{"compound": "Sb6S2Te7", "space_group": "C2/m", "system": "I substituting for Te (site 2 of 4), 1 in 21", "method": "r2SCAN+D3(BJ)", "remark": "doubtful: the cells may differ in a second way, such as a distortion that only some of them made, so their differences needn't come from the stated change", "substitutional energy [eV]": -0.09}
{"compound": "K2AuBr5", "space_group": "I4mm", "method": "B3PW91", "calculated band gap E_g [eV]": 1.84}